We ran HSE06 on C$_2$H$_{18}$N$_8$O$_8$P$_2$ (P$\bar{1}$) and found that its calculated band gap is 6.7 eV.
We ran HSE06 on Sn$_4$SF$_6$ (Cmc2$_1$) and found that its calculated band gap is 3.2 eV.
We ran r2SCAN with spin–orbit coupling on Lu15YO24 (C2) and found that its valence spin splitting is 0.00 meV and its conduction spin splitting is 0.00 meV.
When Sr2Co2O5 (Cm) is calculated with HSE06, the calculated band gap is 3.4 eV.
When Mn$_5$Sn(PO$_4$)$_6$ (P1) is calculated with r2SCAN+U, the electrons per atom (filled shells, Mn 3d) is 4.9, the band centre from the valence band top (filled shells, Mn 3d) is -3.60 eV, the electrons per atom (filled shells, Sn 5s) is 0.6, the band centre from the valence band top (filled shells, Sn 5s) is -9.56 eV, the electrons per atom (filled shells, Sn 5p) is 0.9 and the band centre from the valence band top (filled shells, Sn 5p) is -7.01 eV.
We ran r2SCAN on PdPt (I4$_1$/amd) and found that its resistivity times mean free path along worst axis is 7.37 ×10⁻¹⁶ Ω m² and its spin polarisation of current is -10 %.
When KNaTeBr$_6$ (P312) is calculated with r2SCAN+rVV10, the nearest neighbours (Te–Br) is 2.72 Å, the nearest neighbours (Na–Br) is 2.91 Å and the nearest neighbours (K–Br) is 3.23 Å.
When YRu2Zn2B (P4/mmm) is calculated with r2SCAN, the bulk modulus is 154 GPa.
We ran r2SCAN on Ca$_3$Au$_4$P$_2$ (C2/m) and found that its interband ε2 (3 eV) is 11 and its interband ε2 (5 eV) is 7.3.
When SiS$_2$ (silicon(IV) sulfide) (C2) is calculated with HSE06, the calculated band gap is 3.7 eV.
We ran r2SCAN+rVV10 on CuCrTe$_4$ (C2/m) and found that its resistivity times mean free path along worst axis is 92.4 ×10⁻¹⁶ Ω m².
When ScRu$_3$Al$_2$ (Cmmm) is calculated with r2SCAN, the elastic constant (C11) is 293 GPa, the elastic constant (C12) is 126 GPa, the elastic constant (C13) is 125 GPa, the elastic constant (C22) is 311 GPa, the elastic constant (C23) is 138 GPa and the elastic constant (C33) is 268 GPa.